compound & space group & functional & avg. 1NN shell distance (Nb site) [angstrom] \\
\hline
Pt$_{3}$Nb$_{5}$Si$_{8}$ & Pm & r2SCAN & 2.883 \\